## Co24Fe7Mg [Pm-3m]
r2SCAN results
density: 8.48 g/cm³
energy above competing phases: 116 meV/atom
cohesive energy: 4.60 eV/atom
states at Fermi level: 0.54 per eV per atom

## chalcopyrite CuBS2
r2SCAN results
density: 4.09 g/cm³
energy above competing phases: -16 meV/atom
cohesive energy: 4.44 eV/atom

## In16CdGe7Te32 [I-4]
PBEsol results
density: 5.54 g/cm³
energy above competing phases: 79 meV/atom

## La4O4Se3 [Amm2]
optB86b-vdW results
density: 6.21 g/cm³
energy above competing phases: -38 meV/atom
experiment: density 6.1 g/cm³ (single crystal, X-ray diffraction)

## scandium orthotantalate [C2/c]
r2SCAN results
density: 7.29 g/cm³
energy above competing phases: 54 meV/atom
cohesive energy: 7.29 eV/atom

## AlYC [P4/nmm]
r2SCAN results
density: 4.21 g/cm³
cohesive energy: 5.54 eV/atom
states at Fermi level: 0.216 per eV per atom

## bcc yttrium, spin polarisation off
r2SCAN+rVV10 results
density: 4.45 g/cm³
cohesive energy: 4.20 eV/atom
states at Fermi level: 2.37 per eV per atom
experiment: Y (P63/mmc): cohesive energy 424.7 kJ/mol, or 4.402 eV per atom (heat of sublimation at 298 K); Y (β, bcc, Im-3m): density 4.25 g/cm³ (high-temperature phase)

## Ga4O9B2 [Pmn2_1]
r2SCAN results
density: 4.40 g/cm³
energy above competing phases: 118 meV/atom
cohesive energy: 5.43 eV/atom

## Ni5ZrB2 [Immm]
r2SCAN results
density: 8.08 g/cm³
energy above competing phases: 24 meV/atom
cohesive energy: 5.63 eV/atom
states at Fermi level: 0.39 per eV per atom

## CoDyB [P4/nmm]
r2SCAN+rVV10 results
density: 8.35 g/cm³
energy above competing phases: -8 meV/atom
states at Fermi level: 0.45 per eV per atom

## Sn3Hg8Ba3 [C2/m]
r2SCAN results
density: 9.67 g/cm³
energy above competing phases: 22 meV/atom
cohesive energy: 1.86 eV/atom
states at Fermi level: 0.41 per eV per atom

## Sc2ZrN [Immm]
r2SCAN+rVV10 results
density: 4.45 g/cm³
energy above competing phases: 112 meV/atom
cohesive energy: 5.83 eV/atom
states at Fermi level: 0.77 per eV per atom

## Sc2BiTe [P63/mmc]
r2SCAN results
density: 6.70 g/cm³
energy above competing phases: 15 meV/atom
cohesive energy: 4.25 eV/atom
states at Fermi level: 0.62 per eV per atom

## V3AsN [Cmcm]
r2SCAN results
density: 6.62 g/cm³
energy above competing phases: 61 meV/atom
cohesive energy: 5.19 eV/atom
states at Fermi level: 0.60 per eV per atom

## Cu2La3Si3 [Cmcm]
r2SCAN results
density: 5.78 g/cm³
energy above competing phases: 47 meV/atom
cohesive energy: 4.86 eV/atom
states at Fermi level: 0.78 per eV per atom

## LaCuSe2 [P21/c]
r2SCAN+rVV10 results
density: 6.51 g/cm³
energy above competing phases: -13 meV/atom
cohesive energy: 4.98 eV/atom
experiment: density 6.65 g/cm³ (monoclinic, X-ray)

## InAl8 [I4/mmm]
r2SCAN results
density: 3.59 g/cm³
energy above competing phases: 87 meV/atom
cohesive energy: 3.37 eV/atom
states at Fermi level: 0.41 per eV per atom

## NiCoTi2 [P4/mmm]
r2SCAN results
density: 6.63 g/cm³
energy above competing phases: 40 meV/atom
cohesive energy: 5.03 eV/atom
states at Fermi level: 0.87 per eV per atom

## Nb2YO6 [C2/m]
r2SCAN results
density: 5.03 g/cm³
energy above competing phases: 98 meV/atom
cohesive energy: 6.92 eV/atom
states at Fermi level: 0.17 per eV per atom

## Ba15YbHf16O48 [Cm]
r2SCAN0 results
density: 8.47 g/cm³
energy above competing phases: 10 meV/atom

## Au2Al2TeSe3 [C2]
r2SCAN+rVV10 results
density: 6.75 g/cm³
energy above competing phases: 164 meV/atom
cohesive energy: 3.69 eV/atom

## HgAgPO4 [Fdd2]
r2SCAN results
density: 6.99 g/cm³
energy above competing phases: 9 meV/atom
cohesive energy: 3.99 eV/atom

## Zn4MgSe5 [I-4]
r2SCAN+rVV10 results
density: 4.88 g/cm³
energy above competing phases: 12 meV/atom
cohesive energy: 3.14 eV/atom

## ilmenite-type lithium metaniobate [R-3]
r2SCAN results
density: 4.41 g/cm³
energy above competing phases: 31 meV/atom
cohesive energy: 6.07 eV/atom
experiment: LiNbO3 (R3c): density 4.63 g/cm³ (single crystal)